NaRu(OH)6 (space group R-3) / r²SCAN+rVV10 / site magnetic moment (max.) 1.62 Bohr magnetons / μ$_{0M}$ 0.00 T / FM stabilisation energy against the most favourable competing order -13 meV per magnetic atom
La$_3$Ni$_{26}$ (space group P$\bar{3}$m1, no. 164) / DFT (r2SCAN) / shear modulus G 70 GPa / modulus of elasticity in tension 184 GPa
ZrMo2N4 (space group Pnnm), no spin / DFT (r2SCAN) / average volume per atom 11.4 Å³/atom
O$_5$RuSi (space group C2/m, no. 12) / r²SCAN+rVV10 / heat of formation -1.78 eV atom⁻¹
CCo$_3$Pd$_3$ (space group P31m, no. 157) / DFT (r2SCAN) / heat of formation 0.28 eV atom⁻¹
Cr$_2$Li$_2$Se$_5$Sr (space group C2/m, no. 12) / DFT (r2SCAN) / heat of formation -1.28 eV atom⁻¹
C$_5$Nb$_5$Zr (space group C2/m, no. 12) / DFT (r2SCAN) / heat of formation -0.71 eV atom⁻¹
GeIn$_2$Te$_4$ (space group Cmc2$_1$, no. 36) / r²SCAN+rVV10 / heat of formation -0.26 eV atom⁻¹